rev-vdW-DF2 predicts that Ru(dmbd) adsorbed on Al-terminated RuAl(100) (dmbd: 2,3-dimethylbutadiene) has a shortest Ru–Al bond length between adsorbate and surface of 2.42 Å, a shortest bond from adsorbate Ru to surface Ru of 2.83 Å, a d_max(Ru-C) within the adsorbate of 2.21 Å and a longest carbon-carbon bond length in the adsorbate of 1.51 Å.